* BN (space group Fmm2): DFT (LDA) CBM effective mass 0.46 m₀
* PbS, atomically thin sheet: WC CBM effective mass 0.14 m₀
* Al2GaN3 (space group Immm), +1.6% strain along [100], no Poisson relaxation: DFT-PBEsol CBM effective mass 0.37 m₀
* Zn2CdMg2O5 (space group R3m), -2% [11-20] uniaxial strain: DFT-PBE CBM effective mass 0.22 m₀